DFT results

HfZrO4 [P-1] | r2SCAN | volume 11.7 Å³ per atom
PtPdSe4 [P2/m] | r²SCAN+rVV10 | volume 20.3 Å³ per atom
Bi4Te2.25Se0.75 [R-3m], randomly mixed alloy | r²SCAN+rVV10 | volume 33.9 Å³ per atom
Ca3BiO6 [R-3] | r2SCAN | volume 15.2 Å³ per atom
InAs0.756Sb0.244 [F-43m], randomly mixed alloy | r²SCAN+rVV10 | volume 29.6 Å³ per atom
Cr0.5Ti0.5N [Fm-3m], random alloy | r2SCAN | volume 9.2 Å³ per atom
V13SrO18 [P1] | r²SCAN+U | volume 10.6 Å³ per atom
In0.892Al0.108P [F-43m], randomly mixed alloy | r²SCAN+rVV10 | volume 24.9 Å³ per atom